## Hf2SnN MAX phase (space group P63/mmc)
DFT (PBE) results
density: 12.04 g/cm³
energy above competing phases: 23 meV/atom
cohesive energy: 6.30 eV/atom
states at Fermi level: 0.40 per eV per atom

## Ba<sub>2</sub>Rh<sub>2</sub>Si<sub>2</sub>Bi (space group I4/mmm, No. 139)
r2SCAN meta-GGA results
density: 6.77 g/cm³
energy above competing phases: 71 meV/atom
cohesive energy: 4.74 eV/atom
states at Fermi level: 0.34 per eV per atom

## HfZr (space group P-6m2, No. 187)
r2SCAN meta-GGA results
density: 9.77 g/cm³
energy above competing phases: 31 meV/atom
cohesive energy: 6.02 eV/atom
states at Fermi level: 0.68 per eV per atom

## NaAlSe2 (space group I-42d)
DFT (PBEsol) results
density: 3.35 g/cm³

## CaSn<sub>2</sub>P<sub>2</sub> (space group R-3m, No. 166)
r2SCAN meta-GGA results
density: 4.58 g/cm³
energy above competing phases: -17 meV/atom
cohesive energy: 3.67 eV/atom
states at Fermi level: 0.07 per eV per atom

## AcHO (space group P4/nmm, No. 129)
r2SCAN meta-GGA results
density: 7.43 g/cm³
energy above competing phases: -61 meV/atom
cohesive energy: 5.26 eV/atom

## Sn<sub>2</sub>SeI<sub>2</sub> (space group R-3m, No. 166)
r2SCAN+rVV10 results
density: 5.47 g/cm³
energy above competing phases: 29 meV/atom
cohesive energy: 2.98 eV/atom

## Na5Y4Si4O16F (space group I-4)
r2SCAN meta-GGA results
density: 3.95 g/cm³
energy above competing phases: 3 meV/atom
cohesive energy: 6.09 eV/atom

## Ta<sub>2</sub>BSe<sub>2</sub> (space group R-3m, No. 166)
r2SCAN+D4 results
density: 9.81 g/cm³
energy above competing phases: 12 meV/atom
states at Fermi level: 0.30 per eV per atom

## MgPtTe (space group F-43m)
r2SCAN meta-GGA results
density: 8.98 g/cm³
cohesive energy: 3.95 eV/atom
states at Fermi level: 0.135 per eV per atom

## MgZn2-type ScRu<sub>2</sub>
r2SCAN meta-GGA results
density: 8.48 g/cm³
energy above competing phases: -32 meV/atom
cohesive energy: 5.94 eV/atom
states at Fermi level: 1.01 per eV per atom

## NbW<sub>2</sub>Te<sub>3</sub> (space group P2<sub>1</sub>/m, No. 11)
r2SCAN+rVV10 results
density: 8.53 g/cm³
energy above competing phases: 188 meV/atom
cohesive energy: 5.29 eV/atom
states at Fermi level: 0.41 per eV per atom

## potassium trichloride (space group Pnnm, No. 58)
r2SCAN+rVV10 results
density: 2.15 g/cm³
energy above competing phases: 19 meV/atom
cohesive energy: 2.48 eV/atom

## BaPb<sub>2</sub>Cl<sub>6</sub> (space group P31m, No. 157)
vdW-DF-cx results
density: 5.17 g/cm³
energy above competing phases: 14 meV/atom

## SrPdSb (space group P6<sub>3</sub>/mmc, No. 194)
r2SCAN+rVV10 results
density: 6.48 g/cm³
energy above competing phases: -24 meV/atom
cohesive energy: 4.06 eV/atom
states at Fermi level: 0.77 per eV per atom

## CsLuS<sub>2</sub> (space group P6<sub>3</sub>/mmc, No. 194)
r2SCAN+rVV10 results
density: 5.67 g/cm³
energy above competing phases: -88 meV/atom
cohesive energy: 5.00 eV/atom

## Nb5Pd4As4 (space group I4/m)
r2SCAN meta-GGA results
density: 9.39 g/cm³
energy above competing phases: 77 meV/atom
cohesive energy: 5.19 eV/atom
states at Fermi level: 0.41 per eV per atom

## LiAuSn (space group F-43m, No. 216)
r2SCAN meta-GGA results
density: 8.46 g/cm³
energy above competing phases: 13 meV/atom
cohesive energy: 3.17 eV/atom
states at Fermi level: 0.40 per eV per atom

## PbSnS2 (space group Pmc21)
rev-vdW-DF2 results
density: 6.26 g/cm³
energy above competing phases: 22 meV/atom
states at Fermi level: 0.01 per eV per atom
observed: PbSnS2 (teallite, Pnma): density 6.36 g/cm³ (measured on mineral)

## Tl2DyCuTe3 (space group R3m)
r2SCAN meta-GGA results
density: 7.58 g/cm³
energy above competing phases: 15 meV/atom

## ScGa3O6 (space group R3)
r2SCAN meta-GGA results
density: 5.73 g/cm³
energy above competing phases: 48 meV/atom
cohesive energy: 5.44 eV/atom

## NbZnSb (space group P4/nmm, No. 129)
r2SCAN+rVV10 results
density: 8.10 g/cm³
energy above competing phases: 278 meV/atom
cohesive energy: 3.74 eV/atom
states at Fermi level: 0.84 per eV per atom

## SrPdN (space group P4<sub>2</sub>/mmc, No. 131)
r2SCAN meta-GGA results
density: 6.15 g/cm³
energy above competing phases: 62 meV/atom
cohesive energy: 4.16 eV/atom
states at Fermi level: 0.40 per eV per atom

## LuTe4 (space group P4/nmm)
r2SCAN+rVV10 results
density: 7.53 g/cm³
energy above competing phases: 54 meV/atom
cohesive energy: 3.64 eV/atom
states at Fermi level: 0.31 per eV per atom

## RbZnP (space group P4/nmm, No. 129)
r2SCAN+rVV10 results
density: 4.26 g/cm³
energy above competing phases: 46 meV/atom
cohesive energy: 2.52 eV/atom

## Y<sub>2</sub>CBr<sub>2</sub> (space group P-3m1, No. 164)
r2SCAN+rVV10 results
density: 4.90 g/cm³
energy above competing phases: -31 meV/atom
cohesive energy: 5.43 eV/atom

## K<sub>3</sub>Au<sub>3</sub>As<sub>2</sub> (space group R-3m, No. 166)
r2SCAN+rVV10 results
density: 6.66 g/cm³
energy above competing phases: -53 meV/atom
cohesive energy: 3.08 eV/atom

## CsLa<sub>2</sub>CuTeS<sub>3</sub> (space group Cmcm, No. 63)
r2SCAN meta-GGA results
density: 4.83 g/cm³
energy above competing phases: 4 meV/atom
cohesive energy: 4.79 eV/atom

## beta-aluminum titanate (space group Cmcm, No. 63)
r2SCAN+rVV10 results
density: 3.74 g/cm³
energy above competing phases: 32 meV/atom
cohesive energy: 6.67 eV/atom
observed: density 3.68 g/cm³

## CsSmSe<sub>2</sub> (space group R-3m, No. 166)
r2SCAN+rVV10 results
density: 5.49 g/cm³
energy above competing phases: -95 meV/atom

## TlCa<sub>2</sub>AsTe<sub>4</sub> (space group Cmmm, No. 65)
r2SCAN+rVV10 results
density: 5.80 g/cm³
cohesive energy: 3.48 eV/atom

## KCu8Se8 (space group Cmmm)
r2SCAN+rVV10 results
density: 5.50 g/cm³
cohesive energy: 3.54 eV/atom
states at Fermi level: 0.608 per eV per atom